According to LAK with a full core hole on r2SCAN geometries, an O atom (neighbours Ga at 1.90 Å (which has 4 O), In at 2.18 Å (5 O), In at 2.23 Å (6 O), In at 2.56 Å (6 O)) in InGaZnO4 in the amorphous state (quenched structure 5, no defects, broadening of 1 eV, energy axis shifted so the ZnO peak matches experiment) (remark: not checked against measurements; a learned potential made the glass) has an O K-edge XAS peak cross-section (1st of 2 peaks) of 1.29 Mb and an O K-edge absorption cross section at the 2nd of 2 peaks of 0.67 Mb. According to LAK with a full core hole on r2SCAN geometries, an O atom (neighbours In at 2.08 Å (which has 5 O), In at 2.14 Å (6 O), In at 2.18 Å (6 O)) in a-In-Ga-O (cation ratio In:Ga = 1:1) (quenched structure 1, no defects, broadening of 1 eV, energy axis shifted so the ZnO peak matches experiment) (remark: not checked against measurements; a learned potential made the glass) has an O K-edge XAS peak cross-section (1st of 3 peaks) of 0.75 Mb, an O K-edge absorption cross section at the 2nd of 3 peaks of 0.71 Mb and an O K-edge XANES intensity at the top of peak 3 of 3 (as a cross section) of 0.83 Mb. According to r2SCAN with a full core hole, an O atom (neighbours Ga at 2.05 Å (which has 5 O), Zn at 2.05 Å (4 O), In at 2.11 Å (5 O), In at 2.12 Å (5 O)) in amorphous mixed oxide of indium, gallium and zinc in the atomic proportions 3:1:1 (quenched structure 3, no defects, broadening of 1 eV, energy axis shifted so the ZnO peak matches experiment) (remark: not checked against measurements; a learned potential made the glass) has an O K-edge XAS peak cross-section (1st of 3 peaks) of 0.93 Mb, an O K-edge absorption cross section at the 2nd of 3 peaks of 0.95 Mb and an O K-edge XANES intensity at the top of peak 3 of 3 (as a cross section) of 0.31 Mb. According to LAK with a full core hole on r2SCAN geometries, an O atom (neighbours In at 2.07 Å (which has 5 O), In at 2.15 Å (6 O), In at 2.19 Å (6 O)) in amorphous mixed oxide of indium, gallium and zinc in the atomic proportions 10:1:1 (quenched structure 2, no defects, broadening of 1 eV, energy axis shifted so the ZnO peak matches experiment) (remark: not checked against measurements; a learned potential made the glass) has an O K-edge XAS peak cross-section (1st of 3 peaks) of 0.86 Mb, an O K-edge absorption cross section at the 2nd of 3 peaks of 0.73 Mb and an O K-edge XANES intensity at the top of peak 3 of 3 (as a cross section) of 0.63 Mb. At the r2SCAN with half a core hole level, an O atom (of a hydroxyl; neighbours Zn at 2.07 Å (which has 4 O), In at 2.12 Å (5 O); H at 0.981 Å; 0.98 Å from the defect) at interstitial H (charge +1; as a hydroxyl; nearest metals Zn at 2.4 Å, In at 2.7 Å, In at 2.7 Å, In at 2.7 Å and Ga at 3.4 Å) in amorphous mixed oxide of indium, gallium and zinc in the atomic proportions 3:1:2 (broadening of 1 eV, energy axis shifted so the ZnO peak matches experiment) (remark: not checked against measurements; a learned potential made the glass) shows a σ_peak of the O K-edge absorption (single peak) of 1.49 Mb. According to r2SCAN with a full core hole, an O atom (neighbours Ga at 1.84 Å (which has 4 O), Zn at 2.01 Å (3 O), Zn at 2.10 Å (4 O), In at 2.21 Å (6 O); 3.74 Å from the defect) at an O vacancy (charge +2; the missing O was bonded to 3 In and 1 Zn; nearest metals In at 2.1 Å, In at 2.2 Å, Zn at 2.4 Å, In at 2.8 Å and Zn at 3.5 Å) in amorphous mixed oxide of indium, gallium and zinc in the atomic proportions 1:1:2 (broadening of 1 eV, energy axis shifted so the ZnO peak matches experiment) (remark: not checked against measurements; a learned potential made the glass; includes a lasting rearrangement of the glass) has an O K-edge XAS peak cross-section (1st of 4 peaks) of 1.02 Mb, an O K-edge absorption cross section at the 2nd of 4 peaks of 0.87 Mb, an O K-edge XANES intensity at the top of peak 3 of 4 (as a cross section) of 0.38 Mb and an oxygen K-edge X-ray absorption cross section at peak 4 of 4 of 0.33 Mb. According to LAK with a full core hole on r2SCAN geometries, an O atom (neighbours In at 2.00 Å (which has 5 O), In at 2.06 Å (6 O), In at 2.19 Å (5 O)) in amorphous mixed oxide of indium, gallium and zinc in the atomic proportions 4:1:1 (quenched structure 3, no defects, broadening of 1 eV, energy axis shifted so the ZnO peak matches experiment) (remark: not checked against measurements; a learned potential made the glass) has an O K-edge XAS peak cross-section (1st of 5 peaks) of 0.88 Mb, an O K-edge absorption cross section at the 2nd of 5 peaks of 0.63 Mb, an O K-edge XANES intensity at the top of peak 3 of 5 (as a cross section) of 0.60 Mb, an oxygen K-edge X-ray absorption cross section at peak 4 of 5 of 0.55 Mb and an oxygen K-edge X-ray absorption cross section at peak 5 of 5 of 0.38 Mb.